Simulation summary

free-standing HfO2 slab (parent phase: tetragonal P42/nmc, orientation: (101), cation layers: 5), orientation given for a 3.6 × 3.6 × 5.2 Å bulk cell, each surface carrying 1 adsorbed HCl per 45 Å²; r²SCAN+rVV10 (remark: not checked against measurements); surface stress along the cell's 7.13 Å edge (positive if tensile): 2.32 N/m; surface stress perpendicular to the cell's 7.13 Å edge (positive if tensile): 3.83 N/m; magnitude of the shear surface stress along the cell's 7.13 Å edge: 1.02 N/m